[PBEsol+U] BaZnOPo [P6_3mc, No. 186]: harmonic mean of the directional hole effective masses = 0.231 m_0